Simulation summary

When the reaction N-H* + MoO2Cl2 → N-MoO2Cl* + HCl at a full inhibitor layer of HCOOH (bound by HCOOH + NH2* → CHO2* + NH3; 4.3 per nm²) on amorphous Si₃N₄ with surface densities of 4.3 NH₂ and 4.3 NH per nm² (cell footprint 1.16 nm²) is calculated with rev-vdW-DF2//r2SCAN+rVV10 (remark: not checked against measurements; an unconfirmed saddle; its edge-sharing tetrahedra may be unusually reactive; one patch of a glass that a learned potential made; the slab has a lower form), the E_TS − E(separated reactants) is 0.35 eV and the activation barrier relative to the adsorbed state is 1.10 eV.
We ran optB88-vdW//r2SCAN+rVV10 on the reaction HfCp(NMe2)3 → Hf(C5H5)(NMe2)2* + NMe2* (HfCp(NMe2)3 = (cyclopentadienyl)tris(dimethylamido)hafnium) at a full inhibitor layer of acetylacetone (enol) (bound by Hacac → C5H7O2* + ½ H2; 2.7 per nm²) on W(110) (clean surface) (cell footprint 1.48 nm²) (remark: not checked against measurements; from a constrained structure, not a true saddle) and found that its E_TS − E(separated reactants) is 5.14 eV, its activation barrier relative to the adsorbed state is 6.12 eV and its ΔE_TS, inhibited minus uninhibited surface, each at its best site is 7.38 eV.
When the reaction [C4H9O3P]H* + MoCl5 → [C4H9O3P]MoCl4* + HCl at a full inhibitor layer of butylphosphonic acid (bound by BuPO3H2 + OH* → PC4H10O3* + H2O; 3.4 per nm²) on amorphous SiO₂ surface bearing 4.1 OH groups per nm² (cell footprint 1.45 nm²) is calculated with r2SCAN+rVV10 (remark: not checked against measurements; an unconfirmed saddle; one patch of a glass that a learned potential made; the slab has a lower form), the E_TS − E(separated reactants) is 0.02 eV and the activation barrier relative to the adsorbed state is 0.82 eV.
We ran PBE0-D3(BJ) on r2SCAN+rVV10 geometries on the reaction Hf-O + H2O → Hf-OH + H-O of one molecule with one Hf-O bond in HfO₂ (amorphous) (minimum over the sampled bonds of this type) (remark: barely checked against measurements; a learned potential made the glass; probably about 0.2 eV too low, to judge by coupled cluster on molecules; the search is unsure in glasses with a metal; the molecule may have easier ways to react; the attacked bond doesn't fully break) and found that its reaction barrier measured from the free molecule and the empty glass is -0.99 eV.
We ran r2SCAN+rVV10 on the reaction [C4H10N]* + Ru(tmm)(CO)3 → [C4H10N]Ru(tmm)(CO)2* + CO (Ru(tmm)(CO)3 = tricarbonyl(trimethylenemethane)ruthenium) at a full inhibitor layer of butylamine (bound by BuNH2 → C4H10N* + ½ H2; 5.6 per nm²) on TiN(100) (clean surface) (cell footprint 1.78 nm²) (remark: not checked against measurements; from a constrained structure, not a true saddle) and found that its E_TS − E(separated reactants) is 3.36 eV.
When the reaction Hf(NMe2)4 → Hf(NMe2)3* + NMe2* (Hf(NMe2)4 = tetrakis(dimethylamido)hafnium) at a full inhibitor layer of pyridine (bound by pyridine → pyridine*; 2.5 per nm²) on Ru(0001) (clean surface) (cell footprint 1.57 nm²) is calculated with rev-vdW-DF2//r2SCAN+rVV10 (remark: not checked against measurements; from a constrained structure, not a true saddle), the E_TS − E(separated reactants) is 1.62 eV, the activation barrier relative to the adsorbed state is 2.39 eV and the ΔE_TS, inhibited minus uninhibited surface, each at its best site is 4.18 eV.
We ran ωB97M-V//r2SCAN+rVV10 on the reaction O-H* + MoO2Cl2 → O-MoO2Cl* + HCl at a full inhibitor layer of acetic acid (bound by AcOH + OH* → C2H3O2* + H2O; 5.4 per nm²), less one molecule per cell, on amorphous Al₂O₃ surface bearing 7.2 OH groups per nm² (cell footprint 1.11 nm²) (remark: not checked against measurements; one patch of a glass that a learned potential made; the reference layer relaxed to a lower form; the slab has a lower form) and found that its E_TS − E(separated reactants) is 0.31 eV, its activation barrier relative to the adsorbed state is 1.50 eV, its reaction energy to the adsorbed products, relative to the separated reactants is -0.28 eV and its reaction energy from the separated reactants to the separated products is 0.17 eV.
We ran optB88-vdW//r2SCAN+rVV10 on the reaction Mo(C6H6)2 → C12H11Mo* + H* (by C-H scission) at a full inhibitor layer of acetic acid (bound by AcOH → C2H3O* + O* + ½ H2; 3.9 per nm²), less one molecule per cell, on Mo(110) (clean surface) (cell footprint 1.54 nm²) (remark: not checked against measurements; a spectator ligand has slipped on or left its metal; a structure isn't fully relaxed; an unconfirmed saddle; the inhibitors move aside, over an unknown barrier) and found that its E_TS − E(separated reactants) is -0.97 eV and its ΔE_TS, inhibited minus uninhibited surface, each at its best site is 1.66 eV.